Simulation summary

With r²SCAN, we obtain for Th2Zn17-type Y2Co17 an energy of formation of -0.1 eV per atom.